DFT results

PET-OMAD-S (machine-learned potential) gives ordered Ge0.875Si0.125 [P3m1] (-1.5% [11-20] uniaxial strain) a volume of 22.2 Å³ per atom.